When S on N's site next to a vacancy of N in wurtzite AlN (P63mc) (charge +1, spin 1/2, about C1 symmetry, nucleus: S with 4 Al at 2.21 to 2.27 Å, part of the defect, 2.27 Å from the atom with the most spin) is calculated with DD-PBE0 on HSE06 geometries, the quadrupole coupling constant (QCC) eQV_zz/h for sulfur-33 is -3.61 MHz and the Voronoi spin population of the atom is 0.006 electrons.